zirconium interstitial in amorphous HfO2, in charge state +4, mean value across supercells by r²SCAN (remark: a learned potential made the glass) => Bader charge of Zr (at the start of migration) 2.66 e, net spin moment (at the start of migration) 0.0 μB, distance from Zr to its nearest atom (at the start of migration) 2.01 Å, strain energy of the glass (at the start of migration) 8.00 eV
bare m-ZrO2(-111) surface, surface Zr atom (bonded to 6 O and H; 1.3 Å below the adsorbate-free surface's top heavy atom) beside intact adsorbed trisilylamine, 0.75 nm⁻² coverage by r2SCAN on r2SCAN+rVV10 geometries (remark: at best metastable, as a reacted form is lower) => Bader charge of Zr (ground state) 2.61 e, Bader charge of Zr (with the core hole, counting its charge) 2.62 e
β-Si3N4(0001) surface with 6.0 F and 6.0 NH per nm², Zr atom (in C6H18N3Zr; bonded to 3 N, and to F of the surface) of reacted Zr(NMe2)4 (split into C6H18FN3Zr (with F from the slab, with no bond to the surface) and C2H6N (on Si)), 0.67 nm⁻² coverage by r2SCAN on r2SCAN+rVV10 geometries (remark: other products may be lower) => Bader charge of Zr (ground state) 2.39 e, Bader charge of Zr (with the core hole, counting its charge) 2.33 e, adsorbate's gain of Bader electrons with the core hole (which overstates the charge transfer) 0.15
HfZrO4 (space group Pc), C on O's site next to W on Hf's site, polar orthorhombic phase, Hf and Zr in alternate (001) planes, charge -2, on the O site with 2 Hf at 2.13 to 2.25 Å and 2 Zr at 2.13 to 2.26 Å by r²SCAN => Bader charge of Zr (one atom 3.6 Å from the defect's centre) 2.65 e, Bader charge of Hf (one atom 3.8 Å from the defect's centre) 2.64 e, Bader charge of Zr (one atom 4.2 Å from the defect's centre) 2.65 e
hexagonal Re (space group #194), Zr diffusion by exchange with a vacancy, substituting for Re, as a complex with a vacant Re site by r²SCAN => Bader charge of Zr (in the lowest state) 1.36 e, magnetic moment of Zr (in the lowest state) 0 μB, relaxation volume (in the lowest state) 1.0 Å³, shortest Zr-Re distance (in the lowest state) 2.60 Å
pristine p(2×2)-reconstructed Ge(100) with buckled dimers, Zr atom (in C9H17N2Zr; bonded to 2 N and 5 C, and to Ge of the surface) of the adsorbed product of the step ZrCp(NMe2)3 → Zr(C5H5)(NMe2)2* + NMe2*, 0.78 nm⁻² coverage by r2SCAN on r2SCAN+rVV10 geometries (remark: the product may have lower forms; less sure, as electrons probably drifted into a level that the hole pulls down) => Bader charge of Zr (with the core hole, counting its charge) 1.75 e, adsorbate's gain of Bader electrons with the core hole (which overstates the charge transfer) 0.65
monoclinic HfO2 with a fluorinated (001) face carrying bridging fluorine at an areal density of 7.6 nm⁻², Zr atom (bonded to 4 Cl, and to O and F of the surface) of intact adsorbed ZrCl4, 0.95 nm⁻² coverage by r2SCAN on r2SCAN+rVV10 geometries (remark: one of several forms of this termination; the surface is metastable, as it has a lower form) => Bader charge of Zr (ground state) 2.46 e, Bader charge of Zr (with the core hole, counting its charge) 2.41 e, adsorbate's gain of Bader electrons with the core hole (which overstates the charge transfer) 0.28
IrO2 (space group P42/mnm), Zr migration by the vacancy mechanism, on Ir's site, paired with a vacancy of Ir by r²SCAN (remark: a structure wasn't relaxed in its final electronic state) => Bader charge of Zr (in the lowest state) 2.65 e, magnetic moment of Zr (in the lowest state) 0 μB, relaxation volume (in the lowest state) 0.3 Å³, shortest Zr-O distance (in the lowest state) 1.94 Å
Si0.5Ge0.5(100), with OH on each dimer's Si and H on its Ge, on alternate sides of the row, Zr atom (in C11H24N3Zr; bonded to 3 N and 5 C, and to O of the surface) of reacted ZrCp(NMe2)3 (turned into C11H24N3Zr (with H from the slab, on O)), coverage 0.82 per nm² by r2SCAN on r2SCAN+rVV10 geometries (remark: one random arrangement of the alloy; other products may be lower) => Bader charge of Zr (ground state) 2.38 e